Within PBEsol, a 2D sheet of ordered SnS0.5Se0.5 is found to have an a-axis length of 4.126 Å, a cell length b of 4.219 Å, an average nearest-neighbour interatomic distance of 2.620 Å, a thickness excluding van der Waals radii of 2.775 Å and a mean separation ⟨d⟩ between tin and its 3 closest neighbors of 2.753 Å.

the (11-20) trigonal GeSi2 surface in P3m1 (hydrogen-terminated film, 3.9 Å thick) was studied in PBEsol (remark: doubtful: it includes the strain energy of another functional's geometry), where its excess energy per unit surface area vs. the bulk and free H2 molecules equals 0.125 J m-2.

Within r²SCAN+rVV10, a Se_N center (site 2 of 6) in monoclinic AlB5N6 in Cm (site fraction 1/18) (remark: doubtful: it includes the strain energy of another functional's geometry) is found to have a ΔE_sub of 4.80 eV.

zinc-blende AlAs in F-43m was studied in GW (G0W0@PBEsol), where its calculated band gap equals 1.92 eV. In experiments on it, the band gap is 2.16 eV (cubic, indirect).

The (10-10) surface of CaLiAs in P-62m (6.2 Å film) was studied in HSE06@PBE, where its IP equals 3.45 eV.

tetragonal ordered CdS0.5Se0.5 in P-4m2 was studied in LDA, where its Voigt–Reuss–Hill shear modulus equals 16.54 GPa, its isotropic Young's modulus in the Voigt–Reuss–Hill (VRH) scheme equals 45.71 GPa, its elastic constant C11 equals 93.10 GPa, its elastic constant C12 equals 43.04 GPa, its elastic constant C13 equals 57.99 GPa and its elastic constant C33 equals 76.54 GPa.

Within rev-vdW-DF2, a Hg_Ga center in 2H-gallium(II) sulfide (dopant: Hg, 6.25%) (remark: doubtful: the moment doesn't fit the electron count, so bands are partly filled on this k-mesh) is found to have a net spin magnetic moment per cell of 0.555 μB and a maximum atom-resolved spin moment of 0.032 μB.

A Zn_Co center in L11 CoPt in R-3m (dopant: Zn, 25%) was studied in PBEsol (remark: doubtful), where its unit cell dimension c equals 12.82 Å.

Within PBE+D3, a 2D sheet of Janus SnSSe (4-layer slab) (remark: doubtful) is found to have an electron affinity (EA) of 5.08 eV.

Within r2SCAN, LiInO2 in I41/amd is found to have an a-axis length of 4.335 Å and a unit cell dimension c of 9.275 Å. As measured, it has a = 4.316, c = 9.347 Å (tetragonal, α-LiFeO2 type, X-ray diffraction).

A C_N center (site 1 of 8) in monoclinic ordered Si0.5Ge2.5N4 in Pm (site fraction 1/16) was studied in PBEsol, where its calculated occupied-unoccupied gap equals 0.345 eV.

the (010) monoclinic RbK5Cl6 surface in C2/m (6.7-Å-thick slab) was studied in HSE06@PBE, where its calculated Eg^dir equals 5.359 eV.